With LC-ωPBE-D3(BJ)/SMD//B3LYP-D4, we obtain for the aqueous cleavage of the Ga-O bond of [Ga(OH)3-OSi(OH)3]⁻ (a cluster model of a silicate of Ga) by HF with H3O⁺ (route starting with metal binding of the new group, in 1 M pre-associated etchant with 3 extra explicit solvent waters) (remark: this method missed its lab check; the change with temperature is unreliable; the metal has fewer neighbors than in many solids, so may react far more easily than its film; the metal may hold too few waters; ωB97M-V's barriers on metals are below measured ones; forms with a further bridge, which can be much lower, were left out) a log10(k_Eyring/s⁻¹) per bond at 80 °C with 1 mol/L pre-associated etchant of 8.9. With ωB97M(2) with measured sublimation enthalpies, we obtain for the reaction Ru(hfac)2(CO)2(g) + CH3CH(CH3)OH(g) → Ru(s) + 2 Hhfac(g) + CH3C(CH3)O(g) + 2 CO(g) (Hhfac: hexafluoroacetylacetone (enol), hfac: hexafluoroacetylacetonate) (remark: the same calculation in ωB97M-V missed its lab check) a ΔrH(298 K) of 2.26 eV. Calculations on a Zn atom (with a share of the trapped electrons; neighbours O at 1.91 and 1.98 Å; nearest metal Zn at 2.46 Å; 1.92 Å from the defect) at an O vacancy holding one H (charge -1; as H on metal; the missing O was bonded to 5 Zn; nearest metals Zn at 1.8 Å, Zn at 1.9 Å, Zn at 2.1 Å, Zn at 2.2 Å and Zn at 2.3 Å) in a-InZnO (In:Zn = 1:2) with LAK on r2SCAN geometries (remark: such values missed their lab check; a learned potential made the glass; it may ionize in a larger cell; metals trap two of the electrons, and in HSE06 such forms are almost never as stable as charge +1) yield an electric quadrupole interaction constant C_Q(⁶⁷Zn) of 42.6 MHz and a quadrupolar asymmetry of 0.55. With RPBE on r2SCAN geometries, we obtain for solute Mg atoms in ditantalum nitride (Ta2N) [No. 162] (chemical-potential range limited by precipitation of the pure elements or by vacancies forming spontaneously, without other compounds as competing phases) (remark: not checked against measurements) an equilibrium Ea for interstitial diffusion from the ground-state site, Ta-rich of 8.04 eV and an equilibrium Ea for interstitial diffusion from the ground-state site, N-rich of 9.22 eV. With r²SCAN, we obtain for S replacing Cu at the coincident-site interface formed by Al-terminated θ-CuAl2(001) and N-terminated WC-type TaN(0001) (one impurity atom per 1.08 nm², near-coincidence match of 3:15 surface cells, in-plane rotation 15°, misfit accommodated by straining TaN 0.1% and -3.7%) (remark: not checked against measurements; an idealized interface, with no sites tried inside the TaN; the conductor would break within itself first; the fracture surfaces are metastable) a free-surface segregation energy from its most stable form, off the lattice sites beside an empty Cu site, in bulk CuAl2 (negative if bound) (solute on the CuAl2 fracture surface) of -2.88 eV. With r²SCAN, we obtain for an O atom (bonded to 1 In and 2 Ga; 2.93 Å from the defect) at an O vacancy holding two H (charge 0; as two H on metals; the missing O was bonded to 2 Ga; nearest metals Ga at 1.7 Å, Ga at 1.9 Å, Ga at 2.6 Å, In at 3.4 Å and In at 3.5 Å) in a-InGaO (In:Ga = 1:2) (remark: not checked against measurements; a learned potential made the glass; includes a lasting rearrangement of the glass; with the core hole its sign may differ) an initial-state contribution to the O 1s binding energy shift from the average over O atoms in the defect-free film of -0.39 eV and an initial-state ΔBE(O 1s) vs. the same atom without the defect of 0.12 eV. Calculations on the reaction O-GeMe3* + O3 → O-GeMe2(OOOMe)* (oxidant's insertion; following O-H* + GeMe4 → O-GeMe3* + CH4; the grafted Ge is bonded to one O of the surface) on alpha-cristobalite SiO2 (101) surface, single silanol coverage 4.9 /nm² (periodic surface cell, 1.63 nm²) with transition-state theory on r2SCAN+rVV10 (remark: not checked against measurements; one determinant describes ozone poorly) yield a log10 of the rate coefficient in s⁻¹ for crossing the barrier out of the adsorbed state at 300 °C of 3.7 and a log10 of the rate coefficient in s⁻¹ for crossing the barrier out of the adsorbed state at 400 °C of 4.9. Calculations on the recoil ejection of Br from the surface of initially adsorbate-free Al(111) slab with Br added at an areal density of 4.8 nm⁻² (outermost Br coordinated to 1 Al of the surface, kicked straight out along the normal, lateral cell area 0.83 nm², 0 K) with r2SCAN+rVV10 on r2SCAN geometries (remark: the same calculation in r2SCAN missed its lab check on differences between elements' cohesive energies) yield a vertical dissociation energy for removing a neutral bromine atom at fixed geometry of 4.12 eV.